{"compound": "monoclinic MnPt₃Al", "space_group": "C2/c, #15", "method": "r2SCAN", "states at Fermi level with spin-orbit coupling [per eV per atom]": 0.34, "cohesive energy with spin-orbit coupling [eV/atom]": 5.20}
{"compound": "orthorhombic LaYGe₂", "space_group": "Amm2, #38", "method": "r2SCAN", "elastic constant (C44) [GPa]": 44.7, "elastic constant (C55) [GPa]": 32.5, "elastic constant (C66) [GPa]": 78.0}
{"compound": "tetragonal Ca₂PdPt₃Zn₄", "space_group": "P4̄m2, #115", "method": "r2SCAN", "quadrupole coupling size (Pd) [MHz]": 154, "highest NQR line (Pd) [MHz]": 46.3}
{"compound": "BaMg2(BO3)2", "space_group": "P-1", "method": "r2SCAN", "electron mass (at 29° from [1−1−1]) [m_e]": 0.44, "electron mass (at 22° from [01−1]) [m_e]": 0.51, "electron mass (at 7° from [111]) [m_e]": 0.65}
{"compound": "trigonal LiCaAlF₆", "space_group": "P3̄1c, #163", "method": "r2SCAN", "electron mass (in the ab plane) [m_e]": 0.60, "electron mass (along c) [m_e]": 0.59}
{"compound": "orthorhombic CoSc₂IO₈", "space_group": "Cmmm, #65", "method": "r2SCAN", "sizes of spin moments (with spin-orbit coupling, Co) [μB]": 2.88}
{"compound": "orthorhombic Bi₂Sn₆Se₉", "space_group": "Cmcm, #63", "method": "HSE06", "computed band gap [eV]": 0.35}
{"compound": "tetragonal Ca₂AgFeO₃Se", "space_group": "P4/nmm, #129", "method": "HSE06", "computed band gap [eV]": 2.27}
{"compound": "CuAuAl2S4", "space_group": "I-42m", "method": "r²SCAN with spin–orbit coupling", "r2SCAN gap with the coupling [eV]": 1.33}
{"compound": "orthorhombic KNaY₂F₈", "space_group": "Pmmm, #47", "method": "r2SCAN", "field gradient Vzz (K) [×10²¹ V/m²]": -2.28, "field gradient's asymmetry (K)": 0.03, "quadrupole coupling size (K) [MHz]": 3.33, "highest NQR line (K) [MHz]": 1.66, "field gradient Vzz (Na) [×10²¹ V/m²]": -0.67, "field gradient's asymmetry (Na)": 0.10}
{"compound": "monoclinic EuCdB₅O₁₀", "space_group": "P2₁/c, #14", "system": "151Eu Mössbauer spectroscopy", "method": "r2SCAN", "isomer shift against EuF3 (Eu) [mm/s]": 0.1}
{"compound": "rhombohedral Ca₃Cu₈Ga", "space_group": "R3m, #160", "method": "r2SCAN", "electrons per atom (filled shells, Cu 3d)": 9.8, "band centre from the Fermi level (filled shells, Cu 3d) [eV]": -3.16, "electrons per atom (filled shells, Ga 4s)": 1.6, "band centre from the Fermi level (filled shells, Ga 4s) [eV]": -5.98, "electrons per atom (filled shells, Ga 4p)": 3.0, "band centre from the Fermi level (filled shells, Ga 4p) [eV]": -2.48}
{"compound": "C2H8BrN", "space_group": "C2/c", "method": "HSE06", "computed least direct gap [eV]": 6.30, "computed band gap with spin-orbit coupling [eV]": 6.04}
{"compound": "orthorhombic PaNp₂O₆", "space_group": "Immm, #71", "method": "r²SCAN+U", "plasma frequency [eV]": 1.19, "rms Fermi velocity [×10⁵ m/s]": 1.65, "resistivity times mean free path [×10⁻¹⁶ Ω m²]": 58.9, "lowest plasma frequency [eV]": 0.02, "highest plasma frequency [eV]": 1.96, "resistivity times mean free path along best axis [×10⁻¹⁶ Ω m²]": 21.4}
{"compound": "triclinic MnC₁₂N₄H₈Se₂Cl₂", "space_group": "P1̄, #2", "method": "r²SCAN+rVV10", "bulk over shear modulus": 2.16, "longitudinal sound speed [km/s]": 3.47, "transverse sound speed [km/s]": 1.86, "mean sound speed [km/s]": 2.08, "Debye temperature [K]": 269, "minimum lattice thermal conductivity [W/(m K)]": 0.76}
{"compound": "trigonal TlPbCeBr₆", "space_group": "P3̄1c, #163", "method": "r²SCAN+U", "mean Bader basin volume (Tl) [Å³]": 34.9, "mean Bader basin volume (Pb) [Å³]": 25.6, "mean Bader basin volume (Ce) [Å³]": 21.2, "mean Bader basin volume (Br) [Å³]": 43.9}
{"compound": "tetragonal RbLiMgS₂", "space_group": "I4̄m2, #119", "method": "r2SCAN", "bulk modulus [GPa]": 28}
{"compound": "monoclinic Ge₃F₈", "space_group": "P2₁/c, #14", "method": "r2SCAN", "r2SCAN gap without the coupling [eV]": 5.04}
{"compound": "cubic SrUF₆", "space_group": "Fm3̄m, #225", "method": "r²SCAN+U", "energy above hull [meV/atom]": 98, "density [g/cm³]": 3.73}
{"compound": "Ag2TeO4", "space_group": "C2/m", "method": "r2SCAN", "elastic constant (C46) [GPa]": -10.7}
{"compound": "orthorhombic KLiSO₄", "space_group": "Pna2₁, #33", "method": "r2SCAN", "field gradient Vzz (K) [×10²¹ V/m²]": -1.29, "field gradient's asymmetry (K)": 0.83, "quadrupole coupling size (K) [MHz]": 1.88, "highest NQR line (K) [MHz]": 1.04, "field gradient Vzz (Li) [×10²¹ V/m²]": 0.062, "field gradient's asymmetry (Li)": 0.12}
{"compound": "orthorhombic Y₂PtAuIn₄", "space_group": "Amm2, #38", "method": "r2SCAN", "resistivity times mean free path along worst axis [×10⁻¹⁶ Ω m²]": 35.6}
{"compound": "cubic TiVPtZn", "space_group": "F4̄3m, #216", "method": "r2SCAN", "site moments (Ti) [μB]": 0.27, "site moments (V) [μB]": 2.28, "site moments (Pt) [μB]": 0.05}
{"compound": "SrMg5Si2", "space_group": "Immm", "method": "r2SCAN", "unscreened plasma energy of free electrons [eV]": 2.49, "least unscreened plasma energy over polarisations [eV]": 2.19, "lowest plasmon [eV]": 12.16, "sunlight absorbed by an opaque piece [%]": 47, "daylight through a 10 nm film [%]": 16, "width of hyperbolic range [eV]": 0.00}